Relaxed structures from a DFT study of these cases:
- a layer of atomic N on the stepped Ru(10-15) surface; 4.9 N atoms/nm²
- subsurface interstitial N under the stepped Ru(10-15) surface
- inward diffusion of N at the stepped Ru(10-15) surface
- outward diffusion of N at the stepped Ru(10-15) surface
- the transition state for diffusion of N into the stepped Ru(10-15) surface

They can include metastable forms, forms that only their symmetry keeps from distorting, and reference structures, such as a clean host or a free molecule. Many lattices were held, and may come from another functional. Learned potentials proposed many of the starting structures, and made any amorphous part.

A slab (5 N and 78 Ru atoms), relaxed in rev-vdW-DF2 with the first 21 atoms held:
83
Lattice="12.5576 0 0 -0.8766 8.0795 0 0 0 23.3" pbc="T T F"
Ru 1.042 0.113 5.5
Ru 0.75 2.806 5.5
Ru 0.458 5.499 5.5
Ru 6.737 2.093 5.634
Ru 6.444 4.787 5.634
Ru 6.152 7.48 5.634
Ru 11.262 1.222 6.303
Ru 10.97 3.915 6.303
Ru 10.678 6.608 6.303
Ru 4.691 0.509 6.437
Ru 4.399 3.202 6.437
Ru 4.107 5.895 6.437
Ru 8.925 2.331 7.106
Ru 8.632 5.024 7.106
Ru 8.34 7.717 7.106
Ru 2.354 1.618 7.24
Ru 2.061 4.311 7.24
Ru 1.769 7.004 7.24
Ru 6.879 0.746 7.909
Ru 6.587 3.439 7.909
Ru 6.295 6.133 7.909
Ru 0.292 0.076 7.903
Ru -0.285 5.375 7.901
Ru 0.001 2.72 7.955
Ru 4.535 1.853 8.672
Ru 4.244 4.547 8.674
Ru 3.953 7.242 8.666
Ru 10.53 1.147 8.808
Ru 10.231 3.83 8.808
Ru 9.875 6.52 8.767
Ru 2.493 0.275 9.494
Ru 2.208 2.961 9.522
Ru 1.908 5.653 9.486
Ru 8.203 2.254 9.633
Ru 7.903 4.942 9.631
Ru 7.61 7.643 9.621
Ru -0.535 6.752 9.988
Ru -0.143 4.055 10.236
Ru 0.149 1.387 10.258
Ru 6.135 0.669 10.444
Ru 5.849 3.357 10.42
Ru 5.555 6.049 10.443
Ru 10.389 2.487 11.129
Ru 10.071 5.175 11.112
Ru 9.78 7.872 11.119
Ru 3.534 4.485 11.248
Ru 3.218 7.162 11.244
Ru 3.826 1.76 11.253
N 0.052 6.833 11.741
Ru 8.345 0.893 11.907
Ru 8.04 3.6 11.919
Ru 7.764 6.3 11.911
Ru 1.445 2.873 12.089
Ru 1.851 0.342 12.179
Ru 1.293 5.471 12.157
Ru 6.025 2.014 12.725
Ru 5.737 4.707 12.725
Ru 5.441 7.403 12.719
Ru 11.988 1.295 12.876
Ru 11.732 3.997 12.86
Ru 11.27 6.675 13.058
Ru 3.646 3.115 13.524
Ru 3.966 0.424 13.601
Ru 3.38 5.828 13.58
Ru 9.631 2.416 13.711
Ru 9.334 5.059 13.704
Ru 9.05 7.821 13.67
Ru 1.374 4.214 14.305
Ru 7.56 0.805 14.393
Ru 1.706 1.609 14.38
Ru 7.298 3.51 14.373
Ru 6.984 6.225 14.388
Ru 1.143 6.893 14.411
Ru 11.785 2.714 15.093
Ru 5.353 1.886 15.227
N 10.068 3.775 15.232
Ru 5.047 4.694 15.221
Ru 11.505 5.257 15.151
Ru 4.778 7.326 15.175
Ru 11.274 8.075 15.206
N 0.505 1.575 15.896
N -0.074 6.708 15.88
N 4.991 3.271 16.365

A slab (5 N and 78 Ru atoms), relaxed in rev-vdW-DF2 with the first 21 atoms held:
83
Lattice="12.5576 0 0 -0.8766 8.0795 0 0 0 23.3" pbc="T T F"
Ru 1.042 0.113 5.5
Ru 0.75 2.806 5.5
Ru 0.458 5.499 5.5
Ru 6.737 2.093 5.634
Ru 6.444 4.787 5.634
Ru 6.152 7.48 5.634
Ru 11.262 1.222 6.303
Ru 10.97 3.915 6.303
Ru 10.678 6.608 6.303
Ru 4.691 0.509 6.437
Ru 4.399 3.202 6.437
Ru 4.107 5.895 6.437
Ru 8.925 2.331 7.106
Ru 8.632 5.024 7.106
Ru 8.34 7.717 7.106
Ru 2.354 1.618 7.24
Ru 2.061 4.311 7.24
Ru 1.769 7.004 7.24
Ru 6.879 0.746 7.909
Ru 6.587 3.439 7.909
Ru 6.295 6.133 7.909
Ru -0.003 2.72 7.948
Ru -0.298 5.42 7.944
Ru 0.287 0.029 7.953
Ru 4.53 1.849 8.656
Ru 4.24 4.55 8.664
Ru 3.95 7.242 8.66
Ru 10.52 1.143 8.794
Ru 10.225 3.835 8.807
Ru 9.927 6.527 8.781
Ru 2.479 0.268 9.497
Ru 2.19 2.961 9.489
Ru 1.899 5.654 9.496
Ru 8.192 2.254 9.63
Ru 7.902 4.944 9.62
Ru 7.609 7.642 9.613
Ru 0.139 1.373 10.243
Ru -0.153 4.072 10.215
Ru -0.453 6.763 10.238
Ru 6.125 0.667 10.409
Ru 5.826 3.356 10.394
Ru 5.547 6.05 10.426
Ru 10.368 2.483 11.103
Ru 10.076 5.184 11.118
Ru 9.79 7.873 11.118
Ru 3.792 1.762 11.214
Ru 3.514 4.471 11.219
Ru 3.207 7.159 11.209
Ru 8.333 0.901 11.902
Ru 8.032 3.603 11.915
Ru 7.737 6.301 11.866
Ru 1.468 2.875 12.031
Ru 1.164 5.584 12.029
Ru 1.736 0.184 12.052
Ru 5.994 2.006 12.696
Ru 5.725 4.716 12.71
Ru 5.427 7.402 12.691
Ru 12 1.28 12.821
Ru 11.717 4.003 12.795
Ru 11.42 6.687 12.828
Ru 3.926 0.415 13.519
Ru 3.624 3.114 13.462
Ru 3.339 5.812 13.506
Ru 9.591 2.426 13.709
Ru 9.366 5.062 13.687
Ru 9.089 7.873 13.651
Ru 1.36 4.231 14.188
Ru 1.709 1.576 14.263
Ru 1.128 6.888 14.283
Ru 7.504 0.849 14.37
Ru 7.262 3.462 14.352
Ru 6.92 6.224 14.44
N 8.748 6.481 14.932
Ru 11.807 2.677 15.019
Ru 11.557 5.236 15.059
Ru 4.702 7.321 15.119
Ru 11.325 8.036 15.112
Ru 5.292 1.877 15.186
N 10.166 3.76 15.241
Ru 4.985 4.682 15.188
N 0.55 1.527 15.794
N -0.026 6.674 15.804
N 4.959 3.261 16.336

A slab (5 N and 78 Ru atoms), relaxed in rev-vdW-DF2 with the first 21 atoms held:
83
Lattice="12.5576 0 0 -0.8766 8.0795 0 0 0 23.3" pbc="T T F"
Ru 1.042 0.113 5.5
Ru 0.75 2.806 5.5
Ru 0.458 5.499 5.5
Ru 6.737 2.093 5.634
Ru 6.444 4.787 5.634
Ru 6.152 7.48 5.634
Ru 11.262 1.222 6.303
Ru 10.97 3.915 6.303
Ru 10.678 6.608 6.303
Ru 4.691 0.509 6.437
Ru 4.399 3.202 6.437
Ru 4.107 5.895 6.437
Ru 8.925 2.331 7.106
Ru 8.632 5.024 7.106
Ru 8.34 7.717 7.106
Ru 2.354 1.618 7.24
Ru 2.061 4.311 7.24
Ru 1.769 7.004 7.24
Ru 6.879 0.746 7.909
Ru 6.587 3.439 7.909
Ru 6.295 6.133 7.909
Ru 0.287 0.031 7.943
Ru 0 2.718 7.949
Ru -0.294 5.422 7.948
Ru 4.534 1.848 8.664
Ru 4.24 4.548 8.662
Ru 3.95 7.243 8.656
Ru 10.526 1.147 8.79
Ru 10.227 3.835 8.799
Ru 9.94 6.525 8.79
Ru 2.483 0.269 9.504
Ru 2.19 2.96 9.491
Ru 1.898 5.655 9.496
Ru 8.194 2.255 9.613
Ru 7.901 4.94 9.613
Ru 7.6 7.638 9.614
Ru -0.149 4.071 10.219
Ru 0.145 1.376 10.261
Ru -0.446 6.763 10.261
Ru 6.14 0.668 10.425
Ru 5.837 3.355 10.405
Ru 5.554 6.049 10.419
Ru 10.369 2.485 11.105
Ru 10.074 5.18 11.107
Ru 9.769 7.873 11.064
Ru 3.792 1.765 11.223
Ru 3.516 4.473 11.22
Ru 3.202 7.158 11.214
Ru 8.336 0.907 11.907
Ru 8.029 3.594 11.907
Ru 7.755 6.287 11.903
Ru 1.167 5.6 12.049
Ru 1.747 0.185 12.061
Ru 1.469 2.861 12.052
Ru 5.997 2.011 12.706
Ru 5.722 4.706 12.693
Ru 5.426 7.397 12.679
Ru 11.984 1.334 12.802
Ru 11.7 3.994 12.801
Ru 11.402 6.652 12.802
Ru 3.939 0.424 13.527
Ru 3.633 3.11 13.455
Ru 3.346 5.816 13.502
Ru 9.618 2.451 13.688
Ru 9.332 5.057 13.688
Ru 8.897 7.779 13.679
N 10.76 7.98 14.107
Ru 1.352 4.234 14.195
Ru 1.731 1.63 14.321
Ru 1.164 6.853 14.334
Ru 7.541 0.807 14.368
Ru 7.273 3.511 14.36
Ru 6.958 6.209 14.364
Ru 11.846 2.746 15.082
Ru 11.568 5.243 15.081
Ru 4.716 7.319 15.111
Ru 5.3 1.872 15.198
N 10.134 3.825 15.2
Ru 4.992 4.695 15.184
Ru 0.12 0.013 15.649
N 0.691 1.824 15.974
N 0.18 6.442 15.982
N 4.918 3.267 16.314

A slab (5 N and 78 Ru atoms), relaxed in rev-vdW-DF2 with the first 21 atoms held:
83
Lattice="12.5576 0 0 -0.8766 8.0795 0 0 0 23.3" pbc="T T F"
Ru 1.042 0.113 5.5
Ru 0.75 2.806 5.5
Ru 0.458 5.499 5.5
Ru 6.737 2.093 5.634
Ru 6.444 4.787 5.634
Ru 6.152 7.48 5.634
Ru 11.262 1.222 6.303
Ru 10.97 3.915 6.303
Ru 10.678 6.608 6.303
Ru 4.691 0.509 6.437
Ru 4.399 3.202 6.437
Ru 4.107 5.895 6.437
Ru 8.925 2.331 7.106
Ru 8.632 5.024 7.106
Ru 8.34 7.717 7.106
Ru 2.354 1.618 7.24
Ru 2.061 4.311 7.24
Ru 1.769 7.004 7.24
Ru 6.879 0.746 7.909
Ru 6.587 3.439 7.909
Ru 6.295 6.133 7.909
Ru -0.004 2.719 7.947
Ru -0.297 5.419 7.945
Ru 0.287 0.03 7.953
Ru 4.534 1.847 8.666
Ru 4.236 4.548 8.655
Ru 3.95 7.244 8.658
Ru 10.512 1.143 8.782
Ru 10.225 3.836 8.808
Ru 9.933 6.528 8.793
Ru 2.481 0.271 9.499
Ru 2.19 2.962 9.491
Ru 1.897 5.656 9.492
Ru 8.195 2.253 9.62
Ru 7.899 4.941 9.629
Ru 7.608 7.637 9.614
Ru 0.137 1.374 10.24
Ru -0.151 4.07 10.214
Ru -0.455 6.765 10.241
Ru 6.133 0.665 10.428
Ru 5.824 3.356 10.392
Ru 5.54 6.047 10.408
Ru 10.369 2.485 11.12
Ru 10.072 5.184 11.102
Ru 9.787 7.878 11.117
Ru 3.8 1.765 11.218
Ru 3.506 4.475 11.214
Ru 3.205 7.16 11.209
Ru 8.321 0.89 11.869
Ru 8.031 3.587 11.915
Ru 7.749 6.293 11.901
Ru 1.46 2.875 12.032
Ru 1.17 5.588 12.026
Ru 1.737 0.184 12.053
Ru 6.01 2.003 12.716
Ru 5.706 4.708 12.694
Ru 5.429 7.396 12.69
Ru 12.006 1.305 12.829
Ru 11.719 3.988 12.794
Ru 11.404 6.71 12.818
Ru 3.927 0.42 13.521
Ru 3.624 3.113 13.454
Ru 3.334 5.813 13.514
Ru 9.649 2.452 13.694
Ru 9.298 5.073 13.705
Ru 9.101 7.727 13.654
Ru 1.36 4.235 14.187
Ru 1.71 1.589 14.271
Ru 1.124 6.9 14.272
Ru 7.503 0.788 14.447
Ru 7.251 3.555 14.352
Ru 6.93 6.162 14.368
N 9.346 0.931 14.936
Ru 11.513 5.3 15.015
Ru 11.836 2.75 15.06
Ru 4.701 7.314 15.119
Ru 11.323 8.045 15.111
Ru 5.283 1.879 15.191
N 10.15 3.885 15.239
Ru 4.988 4.684 15.187
N 0.54 1.552 15.798
N -0.023 6.699 15.798
N 4.952 3.269 16.338

A slab (5 N and 78 Ru atoms), relaxed in rev-vdW-DF2 with the first 21 atoms held:
83
Lattice="12.5576 0 0 -0.8766 8.0795 0 0 0 23.3" pbc="T T F"
Ru 1.042 0.113 5.5
Ru 0.75 2.806 5.5
Ru 0.458 5.499 5.5
Ru 6.737 2.093 5.634
Ru 6.444 4.787 5.634
Ru 6.152 7.48 5.634
Ru 11.262 1.222 6.303
Ru 10.97 3.915 6.303
Ru 10.678 6.608 6.303
Ru 4.691 0.509 6.437
Ru 4.399 3.202 6.437
Ru 4.107 5.895 6.437
Ru 8.925 2.331 7.106
Ru 8.632 5.024 7.106
Ru 8.34 7.717 7.106
Ru 2.354 1.618 7.24
Ru 2.061 4.311 7.24
Ru 1.769 7.004 7.24
Ru 6.879 0.746 7.909
Ru 6.587 3.439 7.909
Ru 6.295 6.133 7.909
Ru -0.001 2.72 7.948
Ru -0.295 5.421 7.946
Ru 0.291 0.03 7.951
Ru 4.534 1.848 8.664
Ru 4.241 4.55 8.664
Ru 3.95 7.241 8.66
Ru 10.52 1.142 8.787
Ru 10.227 3.835 8.798
Ru 9.933 6.53 8.785
Ru 2.485 0.27 9.502
Ru 2.195 2.961 9.495
Ru 1.902 5.656 9.5
Ru 8.195 2.253 9.624
Ru 7.903 4.944 9.624
Ru 7.607 7.639 9.62
Ru 0.142 1.376 10.242
Ru -0.153 4.071 10.212
Ru -0.449 6.764 10.241
Ru 6.135 0.665 10.424
Ru 5.835 3.358 10.413
Ru 5.548 6.05 10.424
Ru 10.38 2.484 11.095
Ru 10.086 5.188 11.093
Ru 9.788 7.875 11.084
Ru 3.797 1.765 11.224
Ru 3.509 4.473 11.224
Ru 3.207 7.161 11.217
Ru 8.336 0.896 11.899
Ru 8.033 3.595 11.897
Ru 7.751 6.299 11.898
Ru 1.461 2.868 12.039
Ru 1.161 5.593 12.037
Ru 1.731 0.185 12.056
Ru 6.013 2.003 12.71
Ru 5.714 4.715 12.71
Ru 5.434 7.401 12.687
Ru 11.983 1.295 12.811
Ru 11.72 3.997 12.793
Ru 11.393 6.695 12.811
Ru 3.925 0.419 13.536
Ru 3.621 3.113 13.468
Ru 3.334 5.815 13.525
Ru 9.621 2.449 13.661
Ru 9.334 5.058 13.655
Ru 9.012 7.788 13.69
Ru 1.349 4.232 14.193
Ru 1.697 1.565 14.265
Ru 7.294 3.514 14.341
Ru 1.11 6.911 14.277
Ru 7.528 0.83 14.382
Ru 6.947 6.186 14.376
Ru 11.812 2.725 15.034
Ru 11.527 5.258 15.033
Ru 4.719 7.32 15.116
Ru 5.3 1.876 15.188
N 10.096 3.817 15.186
Ru 4.996 4.686 15.186
Ru 11.169 8.028 15.206
N 9.367 7.832 15.527
N 0.539 1.529 15.784
N -0.034 6.699 15.789
N 4.915 3.259 16.32

A slab (5 N and 78 Ru atoms), relaxed in rev-vdW-DF2 with the first 21 atoms held:
83
Lattice="12.5576 0 0 -0.8766 8.0795 0 0 0 23.3" pbc="T T F"
Ru 1.042 0.113 5.5
Ru 0.75 2.806 5.5
Ru 0.458 5.499 5.5
Ru 6.737 2.093 5.634
Ru 6.444 4.787 5.634
Ru 6.152 7.48 5.634
Ru 11.262 1.222 6.303
Ru 10.97 3.915 6.303
Ru 10.678 6.608 6.303
Ru 4.691 0.509 6.437
Ru 4.399 3.202 6.437
Ru 4.107 5.895 6.437
Ru 8.925 2.331 7.106
Ru 8.632 5.024 7.106
Ru 8.34 7.717 7.106
Ru 2.354 1.618 7.24
Ru 2.061 4.311 7.24
Ru 1.769 7.004 7.24
Ru 6.879 0.746 7.909
Ru 6.587 3.439 7.909
Ru 6.295 6.133 7.909
Ru 0.304 0.013 7.941
Ru 0.005 2.743 7.937
Ru -0.29 5.421 7.945
Ru 4.537 1.853 8.668
Ru 4.249 4.556 8.665
Ru 3.958 7.237 8.663
Ru 10.512 1.141 8.768
Ru 10.236 3.857 8.785
Ru 9.952 6.507 8.785
Ru 2.503 0.26 9.525
Ru 2.205 2.973 9.511
Ru 1.914 5.658 9.513
Ru 8.164 2.251 9.622
Ru 7.901 4.942 9.629
Ru 7.577 7.629 9.616
Ru 0.254 1.391 10.122
Ru -0.141 4.089 10.24
Ru -0.436 6.754 10.26
Ru 6.141 0.664 10.434
Ru 5.835 3.361 10.419
Ru 5.555 6.046 10.439
Ru 10.257 2.61 11.035
Ru 9.694 7.735 11.033
Ru 10.125 5.192 11.139
Ru 3.803 1.765 11.249
Ru 3.508 4.473 11.247
Ru 3.214 7.158 11.243
N 11.483 1.246 11.472
Ru 8.345 0.896 11.919
Ru 8.03 3.582 11.941
Ru 7.75 6.302 11.937
Ru 1.763 0.188 12.111
Ru 1.493 2.867 12.107
Ru 1.175 5.587 12.071
Ru 6.023 2.011 12.722
Ru 5.715 4.712 12.727
Ru 5.451 7.4 12.704
Ru 11.745 3.986 12.867
Ru 11.415 6.701 12.912
Ru 12.129 1.282 13.205
Ru 3.653 3.119 13.496
Ru 3.945 0.425 13.57
Ru 3.355 5.811 13.552
Ru 9.336 5.076 13.713
Ru 9.071 7.787 13.71
Ru 9.631 2.429 13.754
Ru 1.38 4.25 14.253
Ru 1.136 6.891 14.332
Ru 7.578 0.803 14.39
Ru 1.775 1.594 14.422
Ru 7.296 3.516 14.373
Ru 6.983 6.223 14.393
Ru 11.529 5.264 15.075
Ru 4.747 7.325 15.14
Ru 5.341 1.873 15.213
Ru 11.825 2.742 15.201
Ru 5.031 4.698 15.219
N 10.107 3.857 15.265
Ru 11.314 8.006 15.286
N 0.538 1.531 15.926
N 0.008 6.644 15.874
N 4.967 3.259 16.343

A slab (5 N and 78 Ru atoms), relaxed in rev-vdW-DF2 with the first 21 atoms held:
83
Lattice="12.5576 0 0 -0.8766 8.0795 0 0 0 23.3" pbc="T T F"
Ru 1.042 0.113 5.5
Ru 0.75 2.806 5.5
Ru 0.458 5.499 5.5
Ru 6.737 2.093 5.634
Ru 6.444 4.787 5.634
Ru 6.152 7.48 5.634
Ru 11.262 1.222 6.303
Ru 10.97 3.915 6.303
Ru 10.678 6.608 6.303
Ru 4.691 0.509 6.437
Ru 4.399 3.202 6.437
Ru 4.107 5.895 6.437
Ru 8.925 2.331 7.106
Ru 8.632 5.024 7.106
Ru 8.34 7.717 7.106
Ru 2.354 1.618 7.24
Ru 2.061 4.311 7.24
Ru 1.769 7.004 7.24
Ru 6.879 0.746 7.909
Ru 6.587 3.439 7.909
Ru 6.295 6.133 7.909
Ru -0.001 2.724 7.944
Ru -0.296 5.423 7.944
Ru 0.291 0.03 7.951
Ru 4.53 1.849 8.662
Ru 4.24 4.55 8.657
Ru 3.95 7.236 8.657
Ru 10.519 1.145 8.785
Ru 10.225 3.84 8.798
Ru 9.929 6.524 8.787
Ru 2.485 0.263 9.501
Ru 2.191 2.964 9.491
Ru 1.904 5.655 9.497
Ru 8.189 2.256 9.624
Ru 7.894 4.947 9.623
Ru 7.602 7.635 9.615
Ru 0.157 1.381 10.225
Ru -0.153 4.077 10.214
Ru -0.463 6.769 10.243
Ru 6.11 0.659 10.405
Ru 5.829 3.356 10.398
Ru 5.554 6.049 10.429
Ru 10.387 2.526 11.061
Ru 10.074 5.192 11.1
Ru 9.794 7.895 11.08
Ru 3.796 1.76 11.22
Ru 3.512 4.471 11.221
Ru 3.21 7.149 11.213
Ru 8.32 0.908 11.895
Ru 8.017 3.594 11.916
Ru 7.759 6.299 11.932
Ru 1.454 2.868 12.04
Ru 1.151 5.585 12.033
Ru 1.728 0.182 12.057
Ru 6.013 1.992 12.702
Ru 5.713 4.702 12.71
Ru 5.437 7.397 12.686
Ru 12.062 1.296 12.828
Ru 11.708 4.027 12.805
N 10.086 0.764 12.854
Ru 11.394 6.672 12.863
Ru 3.926 0.405 13.519
Ru 3.624 3.106 13.458
Ru 3.334 5.802 13.506
Ru 9.336 5.049 13.618
Ru 9.563 2.471 13.844
Ru 1.357 4.226 14.195
Ru 9.057 7.533 14.196
Ru 1.729 1.567 14.274
Ru 1.129 6.874 14.291
Ru 7.514 0.78 14.425
Ru 7.25 3.496 14.364
Ru 6.904 6.199 14.416
Ru 11.858 2.691 15.055
Ru 11.494 5.256 15.066
Ru 4.691 7.293 15.113
Ru 5.299 1.857 15.192
Ru 4.964 4.663 15.194
Ru 11.35 8.003 15.173
N 10.215 3.731 15.309
N 0.578 1.523 15.827
N 0.005 6.651 15.833
N 4.902 3.228 16.325
